The Ge(Al)–B(Al) pair in 2H-aluminum nitride (charge 0, spin 1/2, about C1 symmetry, nucleus: Al with 4 N at 1.85 to 1.90 Å, 3.24 Å from the atom with the most spin) was studied in PBEsol on HSE06 geometries (remark: this charge is never the stable one; the isotropic part lacks core polarization), where its isotropic ²⁷Al hyperfine coupling a equals 43.2 MHz and its axial ²⁷Al hyperfine coupling b (A∥ = a + 2b) equals 2.61 MHz.
Within HSE, Al on Zr's site next to W on Hf's site in HfZrO4 (Pc) (polar orthorhombic phase, Hf and Zr in alternate (001) planes, charge -1, spin 1, about C1 symmetry, nucleus: Al with 6 O at 1.89 to 2.08 Å, part of the defect, 3.19 Å from the atom with the most spin) (remark: the isotropic part lacks core polarization) is found to have an isotropic ²⁷Al hyperfine coupling a of 11.2 MHz and an axial ²⁷Al hyperfine coupling b (A∥ = a + 2b) of 0.75 MHz.
Within PBEsol on HSE06 geometries, the point defect Ta(Al) in sapphire (alumina) (charge 0, spin 1, about C3 symmetry, nucleus: Al with 6 O at 1.81 to 1.99 Å, 3.25 Å from the atom with the most spin, mean of 3 alike) (remark: the isotropic part lacks core polarization) is found to have an isotropic ²⁷Al hyperfine coupling a of 11.6 MHz and an axial ²⁷Al hyperfine coupling b (A∥ = a + 2b) of 0.65 MHz.
Within r²SCAN on HSE06 geometries, the Li(i)–Al(Si) pair in low quartz (silica) (charge -1, spin 1/2, about C1 symmetry, nucleus: Al with 4 O at 1.70 to 1.76 Å and 1 Li at 2.56 Å, part of the defect, 5.06 Å from the atom with the most spin) (remark: this charge is never the stable one; the isotropic part lacks core polarization) is found to have an isotropic ²⁷Al hyperfine coupling a of 0.34 MHz and an axial ²⁷Al hyperfine coupling b (A∥ = a + 2b) of 0.17 MHz.
Within HSE, the Al(Hf)–Al(Hf) pair in o-hafnium oxide (Pca2_1) (charge -1, spin 1/2, about C1 symmetry, nucleus: Al with 6 O at 1.86 to 2.03 Å, part of the defect, 1.86 Å from the atom with the most spin) (remark: this charge is never the stable one; the electron may be partly the host's own; the isotropic part lacks core polarization) is found to have an isotropic ²⁷Al hyperfine coupling a of -31.1 MHz and an axial ²⁷Al hyperfine coupling b (A∥ = a + 2b) of 1.31 MHz.